Computed values

r²SCAN run on Y3PbC (space group No. 221), substitutional Bi on the Pb site, 1 in 8 finished: substitution energy E_sub = 0.1 eV
MS-PBEl run on TaRe3S4Te4 (space group R3m), In substituting for Ta, 1 in 4 (remark: doubtful: it includes the strain energy of another functional's geometry) finished: substitution energy E_sub = 2.2 eV
HSE run on RhPd3Te6 (space group No. 146), substitutional Se on the Te site (site 2 of 2), 1 in 18 finished: substitution energy E_sub = 0.2 eV
r²SCAN run on Ba2Au4Ga3Sn (space group No. 21), substitutional In on the Au site (site 2 of 3), 1 in 12 finished: substitution energy E_sub = 0.4 eV
mBEEF run on Mg3Pb5S8 (space group No. 38), substitutional Ga on the Mg site (site 1 of 2), 1 in 6 (remark: doubtful: it includes the strain energy of another functional's geometry) finished: substitution energy E_sub = 2.8 eV
r²SCAN run on Mg2ZnSn5O8 (space group No. 25), substitutional In on the Mg site (site 2 of 2), 1 in 4 (remark: doubtful: it includes the strain energy of another functional's geometry) finished: substitution energy E_sub = 2.6 eV
AM05 run on Co2Al5 (space group No. 194), substitutional As on the Co site (12-fold site), 1 in 8 (remark: doubtful: it includes the strain energy of another functional's geometry) finished: substitution energy E_sub = 3.2 eV
r²SCAN run on Fe5Co3 (space group R-3m), Zn substituting for Fe (next to 5 Co and 3 Fe), 1 in 20 finished: substitution energy E_sub = 0.7 eV
MACE-MPA-0 (machine-learned potential) run on CdZn3Se4 (space group Amm2), Br substituting for Se (next to 2 Cd and 2 Zn), 1 in 16 finished: substitution energy E_sub = 0.2 eV
GGA-PBEsol run on Zr5Ge3N (space group No. 193), substitutional P on the N site, 1 in 4 finished: substitution energy E_sub = 1.5 eV
DFT-LDA run on LaYAgZn (space group No. 99), substitutional Zr on the Y site, 1 in 8 (remark: doubtful: it includes the strain energy of another functional's geometry) finished: substitution energy E_sub = 0.6 eV
SevenNet-0 (machine-learned potential) run on Li2CaHfF8 (space group No. 82), substitutional Cl on the F site (next to 1 Hf and 1 Li), 1 in 32 finished: substitution energy E_sub = 2.9 eV
r2SCAN+SOC run on TiNiSi (space group P-62m), Ge substituting for Si (next to 3 Ni and 6 Ti), 1 in 9 finished: substitution energy E_sub = 0.4 eV
DFT-LDA run on marcasite-type RuN2, substitutional W on the Ru site, 1 in 8 (remark: doubtful: it includes the strain energy of another functional's geometry) finished: substitution energy E_sub = -0.7 eV
PET-OMat-S (machine-learned potential) run on RuPt12Pd3 (space group No. 123), substitutional Cu on the Pt site (site 3 of 5), 1 in 24 finished: substitution energy E_sub = -0.3 eV
MACE-MPA-0 (machine-learned potential) run on Ta3GeN (space group Cmcm), Bi substituting for Ge, 1 in 6 finished: substitution energy E_sub = 2.8 eV